DFT results

| Formula | Space group | System | Method | Remark | Result |
|---|---|---|---|---|---|
| cubic aluminum antimonide (AlSb) | #216 | point defect Re_Al | r2SCAN+rVV10 with HSE06 band edges | - | 0–0 transition energy for electron capture starting from charge state +1 1.36 eV; E_rel (e⁻ capture at q = +1) 0.09 eV; spectral width of the emission at T = 300 K (e⁻ capture, initial q = +1) 0.16 eV |
| zinc-blende ZnS | F-43m | Sc on Zn's site | DD-RSH-CAM | this method missed its lab check on levels | no-phonon line energy for hole trapping by the defect in charge state 0 3.59 eV; lattice reorganization energy λ (h⁺ capture, initial q = 0) 0.35 eV; average phonon energy for hole capture in charge state 0 38 meV; lower bound on the Huang–Rhys factor S for hole capture in charge state 0 9.3; classical barrier height Eb for nonradiative h⁺ capture at q = 0 7.47 eV; peak photon energy emitted if hole capture by the 0 charge state is radiative 3.24 eV |
| tetragonal PTO | - | point defect Rh_Pb | r2SCAN with HSE06 band edges | a charge may not be stable | 0–0 transition energy for electron capture starting from charge state 0 1.84 eV; E_rel (e⁻ capture at q = 0) 0.57 eV; avg. phonon energy (e⁻ capture at q = 0) 48 meV; Huang–Rhys factor S (lower bound, electron capture, q = 0) 11.8; classical barrier for nonradiative electron capture in the 0 charge state 0.71 eV; spectral width of the emission at T = 300 K (e⁻ capture, initial q = 0) 0.46 eV |
| MgZnSe2 | P-4m2 | interstitial K, an ordered alloy | DD-RSH-CAM | the carriers may be the host's own; a lower state may be missing; this method missed its lab check on levels | no-phonon line energy for hole trapping by the defect in charge state 0 3.29 eV; lattice reorganization energy λ (h⁺ capture, initial q = 0) 0.68 eV; peak photon energy emitted if hole capture by the 0 charge state is radiative 2.60 eV; emission FWHM at 300 K for hole capture in charge state 0 0.45 eV |
| cristobalite-like GeSe2 | I-42d | interstitial Mo | r2SCAN+rVV10 with HSE06 band edges | a lower state may be missing | no-phonon line energy for hole trapping by the defect in charge state 0 1.34 eV; lattice reorganization energy λ (h⁺ capture, initial q = 0) 0.22 eV; average phonon energy for hole capture in charge state 0 18 meV; lower bound on the Huang–Rhys factor S for hole capture in charge state 0 11.9; classical barrier height Eb for nonradiative h⁺ capture at q = 0 1.44 eV; emission FWHM at 300 K for hole capture in charge state 0 0.26 eV |
| luzonite Ga₀.₇₅Al₀.₂₅As | - | point defect Na_Ga, ordered phase of the alloy | DD-RSH-CAM | - | 0–0 transition energy for electron capture starting from charge state -1 1.17 eV; E_rel (e⁻ capture at q = -1) 0.21 eV; avg. phonon energy (e⁻ capture at q = -1) 22 meV; Huang–Rhys factor S (lower bound, electron capture, q = -1) 9.3; classical barrier for nonradiative electron capture in the -1 charge state 1.11 eV; emission maximum assuming radiative electron capture by a center of charge -1 0.96 eV |
| cubic ordered AlSb₀.₇₅As₀.₂₅ | #215 | point defect Niᵢ, ordered phase of the alloy | HSE | a lower state may be missing; this method missed its lab check on levels | no-phonon line energy for hole trapping by the defect in charge state 0 0.75 eV |
| anosovite-type tantalum(V) nitride | - | point defect Feᵢ | HSE | a lower state may be missing; this method missed its lab check on levels | 0–0 transition energy for electron capture starting from charge state +3 1.79 eV; E_rel (e⁻ capture at q = +3) 0.42 eV; avg. phonon energy (e⁻ capture at q = +3) 67 meV; Huang–Rhys factor S (lower bound, electron capture, q = +3) 6.3; classical barrier for nonradiative electron capture in the +3 charge state 1.10 eV; emission maximum assuming radiative electron capture by a center of charge +3 1.37 eV |
| Ge4Se3S | P-1 | Mo on Ge's site, an ordered alloy, on the 2i site with 1 S + 2 Se neighbours at a mean 2.53 Å | HSE | - | no-phonon line energy for hole trapping by the defect in charge state 0 0.75 eV; lattice reorganization energy λ (h⁺ capture, initial q = 0) 0.25 eV; average phonon energy for hole capture in charge state 0 26 meV; lower bound on the Huang–Rhys factor S for hole capture in charge state 0 9.8; classical barrier height Eb for nonradiative h⁺ capture at q = 0 0.24 eV; peak photon energy emitted if hole capture by the 0 charge state is radiative 0.49 eV |
| rhombohedral BaTiO3 | R3m | Ag on Ba's site | r2SCAN with HSE06 band edges + a polaron self-interaction correction | a charge may not be stable; this method missed its lab check on levels | 0–0 transition energy for electron capture starting from charge state 0 2.94 eV; E_rel (e⁻ capture at q = 0) 1.06 eV; avg. phonon energy (e⁻ capture at q = 0) 52 meV; Huang–Rhys factor S (lower bound, electron capture, q = 0) 20.3; classical barrier for nonradiative electron capture in the 0 charge state 0.82 eV; spectral width of the emission at T = 300 K (e⁻ capture, initial q = 0) 0.64 eV |
| wurtzite cadmium sulphide | - | point defect Pd_Cd | r2SCAN+rVV10 with HSE06 band edges | - | 0–0 transition energy for electron capture starting from charge state +1 1.53 eV; E_rel (e⁻ capture at q = +1) 0.34 eV; avg. phonon energy (e⁻ capture at q = +1) 28 meV; Huang–Rhys factor S (lower bound, electron capture, q = +1) 12.3; classical barrier for nonradiative electron capture in the +1 charge state 1.05 eV; spectral width of the emission at T = 300 K (e⁻ capture, initial q = +1) 0.33 eV |
| Si2CN4 | Aea2 | Au on C's site | HSE | - | no-phonon line energy for hole trapping by the defect in charge state -2 3.24 eV; lattice reorganization energy λ (h⁺ capture, initial q = -2) 0.98 eV; average phonon energy for hole capture in charge state -2 77 meV; classical barrier height Eb for nonradiative h⁺ capture at q = -2 1.30 eV; peak photon energy emitted if hole capture by the -2 charge state is radiative 2.26 eV; emission FWHM at 300 K for hole capture in charge state -2 0.68 eV |